First-principles data

ordered Si0.5Sn0.5 (space group Imm2, orthorhombic) (pressure: 2 GPa) was studied in HSE06, where its theoretical bandgap energy equals 0.43 eV.
Lu3GaInN5 (space group Imm2) was studied in r2SCAN+SOC, where its theoretical minimum direct energy gap equals 0.989 eV.